First-principles data

| Crystal | Space group | Case | Method | Remark | Result |
|---|---|---|---|---|---|
| ordered Hf0.5Zr0.5O2 | Pc, No. 7 | zirconium–oxygen divacancy, O site, CN = 1 Hf + 2 Zr, ⟨d⟩ = 2.11 Å, M = 0 μB (q = 0) and 1 μB (q = -1) | HISS | one charge is never the lowest (negative U); the carrier changes its orbital on the way; one vibration describes it poorly; the host also self-traps holes; such barriers missed their lab check, and real ones can be far lower | classical barrier to hole trapping by the defect in charge state -1, from configuration-coordinate curves 0.22 eV |
| reaction AlH(MeCp)* → Al(MeCp)* + H* on Al-terminated D023-ZrAl3(110) | - | - | r2SCAN+rVV10//rev-vdW-DF2 | this method puts whole depositions too far uphill | ΔrE for separately adsorbed species -0.01 eV |